Calculated properties

At the r2SCAN+rVV10 level, NpIBrF (space group R3m, rhombohedral) shows an opposite-spin valence band edge below the VBM of 1.00 eV and a width of the fully spin-polarized energy window above the CBM of 0.72 eV.
According to r2SCAN+U+rVV10, CsCuPuCl6 (space group C2, monoclinic) has an opposite-spin valence band edge below the VBM of 0.08 eV and a width of the fully spin-polarized energy window above the CBM of 1.12 eV.
At the r2SCAN+U level, brannerite-type MnV2O6 (space group C2/m) shows an opposite-spin valence band edge below the VBM of 1.71 eV and a width of the fully spin-polarized energy window above the CBM of 0.19 eV.
According to r²SCAN, Sr4IrO6 (space group R-3c) has an opposite-spin valence band edge below the VBM of 0.22 eV and a width of the fully spin-polarized energy window above the CBM of 2.57 eV.
At the r2SCAN+rVV10 level, C14H26Cu2N4O10 (space group P-1, triclinic) shows an opposite-spin valence band edge below the VBM of 0.19 eV and a width of the fully spin-polarized energy window above the CBM of 0.63 eV.
According to r2SCAN+rVV10, PuB2O6 (space group C2) has an opposite-spin valence band edge below the VBM of 0.57 eV and a width of the fully spin-polarized energy window above the CBM of 0.38 eV.
At the r2SCAN+rVV10 level, Na4Ac3PuS8 (space group R-3m) shows an opposite-spin valence band edge below the VBM of 1.40 eV and a width of the fully spin-polarized energy window above the CBM of 0.70 eV.
According to r2SCAN+U+rVV10, VO(SO4)·6H2O (space group P-1) has an opposite-spin valence band edge below the VBM of 1.28 eV and a width of the fully spin-polarized energy window above the CBM of 0.75 eV.
According to r²SCAN, CaEu(CN2)Cl2 (space group Cm, monoclinic) has an opposite-spin valence band edge below the VBM of 3.51 eV and a width of the fully spin-polarized energy window above the CBM of 0.31 eV.
According to r2SCAN+U, BaMoF7 (space group P21/m) has an opposite-spin valence band edge below the VBM of 2.28 eV and a width of the fully spin-polarized energy window above the CBM of 0.67 eV.
According to r2SCAN+U, MnAm(SeO3)2Cl (space group P-1, triclinic) has an opposite-spin valence band edge below the VBM of 1.72 eV and a width of the fully spin-polarized energy window above the CBM of 2.32 eV.
At the r2SCAN+U level, RbIn2UBr6 (space group R3) shows an opposite-spin valence band edge below the VBM of 1.17 eV and a width of the fully spin-polarized energy window above the CBM of 0.09 eV.
According to r2SCAN+rVV10, Cs2PaCl6 (space group Fm-3m, cubic) has an opposite-spin valence band edge below the VBM of 3.23 eV and a width of the fully spin-polarized energy window above the CBM of 0.41 eV.
At the r²SCAN level, CsNaTcF6 (space group P-31c, trigonal) shows an opposite-spin valence band edge below the VBM of 2.74 eV and a width of the fully spin-polarized energy window above the CBM of 1.36 eV.
At the r2SCAN+U level, NdNiB5O10 (space group P21/c, monoclinic) shows an opposite-spin valence band edge below the VBM of 0.15 eV and a width of the fully spin-polarized energy window above the CBM of 2.41 eV.
At the r2SCAN+U level, Li3Mn3TiO8 (space group P-1, triclinic) shows an opposite-spin valence band edge below the VBM of 0.34 eV and a width of the fully spin-polarized energy window above the CBM of 0.02 eV.
According to r2SCAN+U, NaZnVF6 (space group P-31c, trigonal) has an opposite-spin valence band edge below the VBM of 2.54 eV and a width of the fully spin-polarized energy window above the CBM of 1.19 eV.
According to r2SCAN+U, FeV2(PO4)3 (space group P-1, triclinic) has an opposite-spin valence band edge below the VBM of 0.61 eV and a width of the fully spin-polarized energy window above the CBM of 1.03 eV.
At the r2SCAN+U level, CeIn3Br6 (space group P21/c, monoclinic) shows an opposite-spin valence band edge below the VBM of 0.31 eV and a width of the fully spin-polarized energy window above the CBM of 0.73 eV.
At the r²SCAN level, Eu(OH)2Cl (space group P21/m, monoclinic) shows an opposite-spin valence band edge below the VBM of 0.18 eV and a width of the fully spin-polarized energy window above the CBM of 3.95 eV.
According to r2SCAN+rVV10, SrHgPaCl6 (space group P-31c) has an opposite-spin valence band edge below the VBM of 0.81 eV and a width of the fully spin-polarized energy window above the CBM of 0.40 eV.
According to r²SCAN, EuYAl6(BO3)8 (space group C2, monoclinic) has an opposite-spin valence band edge below the VBM of 0.04 eV and a width of the fully spin-polarized energy window above the CBM of 3.89 eV.
According to r2SCAN+U, Cs2LiPuCl6 (space group Fm-3m, cubic) has an opposite-spin valence band edge below the VBM of 1.70 eV and a width of the fully spin-polarized energy window above the CBM of 1.68 eV.
According to r²SCAN, Ba2GdPaO6 (space group C2/m, monoclinic) has an opposite-spin valence band edge below the VBM of 0.27 eV and a width of the fully spin-polarized energy window above the CBM of 0.01 eV.
According to r²SCAN, EuHf(SO4)3 (space group R3c, rhombohedral) has an opposite-spin valence band edge below the VBM of 5.00 eV and a width of the fully spin-polarized energy window above the CBM of 0.03 eV.
According to r²SCAN, Gd3Y13O24 (space group P1, triclinic) has an opposite-spin valence band edge below the VBM of 0.04 eV and a width of the fully spin-polarized energy window above the CBM of 0.03 eV.
According to r2SCAN+rVV10, Na2USnTe4 (space group P2/m) has an opposite-spin valence band edge below the VBM of 0.07 eV and a width of the fully spin-polarized energy window above the CBM of 1.04 eV.
At the r²SCAN level, Eu3O4Br (space group Cmcm, orthorhombic) shows an opposite-spin valence band edge below the VBM of 0.99 eV and a width of the fully spin-polarized energy window above the CBM of 3.76 eV.
According to r2SCAN+rVV10, C14H12CuN2O10 (space group P-1) has an opposite-spin valence band edge below the VBM of 0.14 eV and a width of the fully spin-polarized energy window above the CBM of 0.28 eV.
At the r²SCAN level, Bi25O38 (space group P1, triclinic) shows an opposite-spin valence band edge below the VBM of 0.56 eV and a width of the fully spin-polarized energy window above the CBM of 1.34 eV.
According to r2SCAN+rVV10, Rb3Sr2US6 (space group C2/m) has an opposite-spin valence band edge below the VBM of 0.62 eV and a width of the fully spin-polarized energy window above the CBM of 0.44 eV.
At the r²SCAN level, Na4Ag3BaF12 (space group Im-3) shows an opposite-spin valence band edge below the VBM of 0.84 eV and a width of the fully spin-polarized energy window above the CBM of 3.14 eV.